First-principles data

Task: estimate the transition-state theory on optB88-vdW//r²SCAN+rVV10 result for the reaction O-H* + HfCpCl3 → O-Hf(C5H5)Cl2* + HCl (HfCpCl3 = trichloro(cyclopentadienyl)hafnium) on amorphous Ta2O5 with 4.7 OH per nm² (1.27 nm² cell, gas at 10 Pa) (remark: r2SCAN+rVV10 missed its lab check on sticking probabilities; includes a surface proton's move; one patch of a glass that a learned potential made; other bonds change too; the slab has a lower form; with estimated vibrations).
Answer: Arrhenius activation energy of the reaction from the adsorbed state at 250 °C 0.71 eV and base-10 logarithm of the unimolecular rate constant from the adsorbed state in s⁻¹ at 250 °C 5.8

Task: estimate the CCSD(T)//ωB97X-D3(BJ) result for the gas-phase dissociative ionization e⁻ + ScEtCl2 → ScCl2⁺ + C2H5 + 2 e⁻ (remark: not checked against measurements).
Answer: thermochemical reaction threshold ΔE(0 K) 10.16 eV

Q: What does ωB97X-D3(BJ) give for gaseous Zr(tBu)Cl3⁺ (doublet, cation of: (tert-butyl)trichlorozirconium)?
A: The widest angle at zirconium between two Zr–Cl bonds is 112 degrees.

Q: What does B3LYP-D4/C-PCM with no outer waters give for the [RuO3(OH)2]²⁻ dianion in the aqueous phase (trigonal bipyramidal, triplet)?
A: The internuclear distance between the most positively charged H and the O bonded to it is 0.969 Å, the E_ZPE is 89.5 kJ mol⁻¹ and the CN of Ru is 5.